First-principles data

crystal; space group; functional; result
orthorhombic Cd2SeTe; Pmc2_1, #26; bond-order (force field); cell volume per atom 30.6 Å^3/atom
monoclinic Bi6Se4S2Te3; Cm, #8; r2SCAN+D3(BJ); computed band gap Eg 1.18 eV